{"compound": "Eu3Bi2", "space_group": "P-3m1", "method": "DFT (PBEsol)", "calculated density [g/cm^3]": 8.141, "mean nearest-neighbour (NN) spacing [angstrom]": 3.294, "lattice parameter a [angstrom]": 5.519, "c-axis length [angstrom]": 6.758, "mean first-shell distance at the Eu site [angstrom]": 3.656}